Calculated properties

* MoNbAl₆ intermetallic (#12), at 8 gigapascals: vdW-DF density of states within about 0.2 eV of the Fermi level 0.418 states/eV per atom
* indium aluminum antimonide InAlSb₂ (#156), with the lattice vectors of InGaSb₂: LDA calculated smallest direct gap 0.571 eV
* lithium bismuth niobium sulfide Li₂BiNbS₆ (#148): SevenNet-l3i5 (machine-learned potential) bulk modulus 22 GPa
* Li2MgSn (Fm-3m), on the lattice of Li2MgPb: PBE lowest optical phonon at the zone centre (negative if imaginary) 118.5 cm⁻¹
* magnesium orthovanadate (Mg₃V₂O₈) (#64): r2SCAN largest spin moment on one atom 0.000 μB
* tantalum tungsten telluride TaWTe₄ (#187): rev-vdW-DF2 mean distance to the nearest neighbour 2.771 Å, lattice constant a 3.614 Å, lattice constant c 14.05 Å, mean distance from the Te site to its 3 nearest neighbours 2.771 Å
* MgSnSTe (#160): HSE06@PBE calculated smallest direct gap 1.204 eV
* CSi2N4 (P21/m): PBEsol density 3.273 g/cm³, mean distance to the nearest neighbour 1.576 Å, lattice constant a 7.194 Å, lattice constant b 2.757 Å, lattice constant c 7.288 Å, β of the conventional cell 119.3 °
* barium titanium zirconium oxide Ba₂TiZrO₆ (#123), at 12 gigapascals: PBEsol volume 12.9 Å³ per atom
* LaYAl2O6 (R32): SevenNet-0 (machine-learned potential) lowest optical phonon at the zone centre (negative if imaginary) -91.42 cm⁻¹
* Si₂GeO₆ (#21): PBE energy of formation -2.38 eV per atom
* cadmium zinc sulfide Cd₃ZnS₄ (#8), uniaxially strained by +1.2% along [100]: MACE-MPA-0 (machine-learned potential) volume 24.7 Å³ per atom
* BaSrTi2O6 (P4/mmm), -0.75% uniaxial strain along [001]: PET-OMAD-S (machine-learned potential) (remark: without LO-TO splitting) top optical phonon 721 cm⁻¹
* BaLuAl4Ge4 (P2/m): WC density of states within about 0.2 eV of the Fermi level 0.230 states/eV per atom
* ZrSi₅C₆ (#156): LDA hole mass (harmonic mean over directions) 0.274 m_e
* Co₄GeSi (#187), at 6 gigapascals: PBEsol lattice constant a 3.871 Å, lattice constant c 4.837 Å, density 8.902 g/cm³, mean distance to the nearest neighbour 2.282 Å, mean distance from the Co site to its first shell of neighbours 2.473 Å
* indium gallium selenide InGa₃Se₄ (#8), +1.6% (100) biaxial strain, out-of-plane dimension fixed: optB88-vdW hole mass (harmonic mean over directions) 0.146 m_e
* titanium aluminum oxide TiAl₃O₆ (#146): PBE density of states within about 0.2 eV of the Fermi level 0.445 states/eV per atom, spin polarisation near the Fermi level 100 %, largest spin moment on one atom 0.870 μB
* HZO (HfZrO₄) (#88), uniaxially strained by -1.2% along [001]: PET-OMat-S (machine-learned potential) energy relative to the unstrained cell 1.324 meV/atom, uniaxial stress, positive in tension -3.196 GPa
* NiNbMo₂ intermetallic (#225), with the lattice vectors of TiNbMo₂: MACE-MPA-0 (machine-learned potential) shear modulus (Hill average) 23.64 GPa, Young's modulus (Hill average) 65.84 GPa, elastic constant C11 111.0 GPa, elastic constant C12 98.18 GPa, elastic constant C44 51.92 GPa, Poisson's ratio (Hill average) 0.393
* HfZr2TiO8 (P2), +2.25% shear strain between [010] and [001]: PBEsol+U (remark: doubtful) hole mass (harmonic mean over directions) 2.901 m_e
* tungsten diselenide (WSe₂), ultrathin sheet: PBEsol mean distance to the nearest neighbour 2.525 Å, height between the outermost atoms 3.351 Å, lattice constant a 3.272 Å, mean distance from the Se site to its 3 nearest neighbours 2.525 Å
* silver copper bromide AgCuBr₂ (#156): PW91 mean electron mass 0.14 electron masses
* Fe₃Co₃Ga₂ intermetallic (#166): PBE (remark: not the ground state; doubtful) energy of formation -0.05 eV per atom